DFT results

r2SCAN+rVV10+SOC predicts that the (100) surface plane of hashemite (barium chromate) (4.5-Å-thick slab) has an ionization potential (IP) of 7.00 eV.
PBEsol gives the (11-20) Ga2Al2BAs5 surface (R3m, #160) (3.9-Å-thick slab) an ionization potential (IP) of 5.41 eV.
HSE06 predicts that a (110) thin film of LaPtAs (film thickness ~7 Å, plane indexed on the ordered lattice) has an ionization potential (IP) of 3.74 eV.
HSE06+D3 gives a 2D sheet of TiSn2S6 (R-3, #148) (1 ML) an ionization potential (IP) of 7.39 eV.
PBEsol predicts that the (010) Al5P4As surface (Cm, #8) (7.8-Å-thick slab) has an ionization potential (IP) of 5.70 eV.
r2SCAN+D4 predicts that the (001) dibarium trisilicate surface (P21/c, #14) (13.9-Å-thick slab) has an ionization potential (IP) of 3.65 eV.
WC gives the (001) Pb3S2I2 surface (C2/m, #12) (16.2-Å-thick slab) an ionization potential (IP) of 5.51 eV.
PBEsol gives a 2D sheet of Hf2SSe3 an ionization potential (IP) of 5.55 eV.
mBEEF gives the (001) pyrite-type palladium pernitride surface (4.8-Å-thick slab) an ionization potential (IP) of 4.22 eV.
r2SCAN+SOC predicts that the (11-20) BaAgBi surface (P-6m2, #187) (9.7-Å-thick slab) has an ionization potential (IP) of 3.18 eV.
rVV10 gives a 2D sheet of RhClI2 (C2/m, #12) (1 ML) an ionization potential (IP) of 5.86 eV.
r2SCAN gives a sheet of WSTe (Pmma) (3 layers) an ionization potential (IP) of 4.96 eV.
r2SCAN+D3(BJ) predicts that the (110) surface of Fr2TlAlF6 (Fm-3m) (6.4 Å film) has an ionization potential (IP) of 7.00 eV.
HISS predicts that a (110) thin film of CdZnS2 (t_film ≈ 10 Å, surface ∥ parent {21-30}_hex, Se replacing the outermost S) has an ionization potential (IP) of 6.63 eV.
LDA predicts that the (100) surface of In4GaP4As (Imm2) (4.1 Å film) has an ionization potential (IP) of 5.34 eV.
HISS gives a 2D sheet of VSnS4 (C2/m, #12) (2-layer) an ionization potential (IP) of 7.01 eV.
rVV10 predicts that a 2D sheet of Nb2Mo2O11 (R-3m, #166) (2-layer) has an ionization potential (IP) of 8.77 eV.
r2SCAN predicts that the (100) SrCl4 surface (P-1, #2) (15.3-Å-thick slab) has an ionization potential (IP) of 7.59 eV.
optB88-vdW predicts that the (010) SrCa2Te3 surface (Immm, #71) (9.6-Å-thick slab) has an ionization potential (IP) of 4.75 eV.
PBEsol predicts that the (100) Ba2ThS6 surface (P42/nmc, #137) (8.2-Å-thick slab) has an ionization potential (IP) of 4.26 eV.
optB88-vdW gives the (110) CuAsO4 surface (I41md, #109) (4.5-Å-thick slab) an ionization potential (IP) of 8.14 eV.
r2SCAN predicts that the (010) surface of Ag2HgGeSeTe3 (Cm) (8.9 Å film) has an ionization potential (IP) of 5.50 eV.
r2SCAN+D4 gives the (11-20) surface of RbLaS2 (R-3m) (8.5 Å film) an ionization potential (IP) of 4.55 eV.
HSE06 predicts that the (11-20) Ba2SeTe surface (R-3m, #166) (9.5-Å-thick slab) has an ionization potential (IP) of 4.48 eV.